Computed values

Compound & Space group & System & Functional & Remark & Result \\
\hline
Au3 Cu5 In1 & Imm2, orthorhombic & - & PET-MAD-S 1.6 (machine-learned potential) & - & formation enthalpy 0.0 eV atom⁻¹ \\
Cd3 Se4 Sn1(100) surface & I-42m, tetragonal & film thickness 9.4 Å & GGA-PBEsol & - & E$_{surf}$ 0.7 J m-2 \\
Ag1 Ga1 P2 S2 Se4 & C2, monoclinic & - & r²SCAN & doubtful: it includes the strain energy of another functional's geometry & mixing energy relative to AgGaP$_{2}$S$_{6}$ and AgGaP$_{2}$Se$_{6}$ in the C2 structure 2.586 meV/atom \\
Sn2Ge3C & Cm & neutral C interstitial, 30-atom cell & AM05 & - & DOS within ~0.4 eV of E$_{F}$ 0.186 states/eV per atom \\
Y2Pd5Si2 & P4/mmm & neutral Y vacancy (12-fold site), 36-atom cell, from the pure elements & OFR2 & doubtful: it includes the strain energy of another functional's geometry & formation energy E$_{f}$ 4.5 eV \\
La2 O2 Sb1 & I4/mmm, tetragonal & - & OFR2 & doubtful: it includes the strain energy of another functional's geometry & formation enthalpy -2.8 eV atom⁻¹ \\
CuSbF$_{6}$ (cuprous hexafluoroantimonate) & P-31c, trigonal & Cd incorporated on the Cu sublattice, substituted fraction x = 1/6 & SOGGA & - & DOS within ~0.4 eV of E$_{F}$ 0.201 states/eV per atom \\
Sb2 Se4 V1 & P-1, triclinic & Mo incorporated on the vanadium sublattice (site 1 of 2), substituted fraction x = 1/4 & vdW-DF-C09 & - & DOS within ~0.4 eV of E$_{F}$ 0.550 states/eV per atom; spin polarisation in the vicinity of the Fermi level 42.91 %; total magnetic moment per cell 10.53 μB; largest local spin magnetic moment μ$_{spin}$ 2.597 μB \\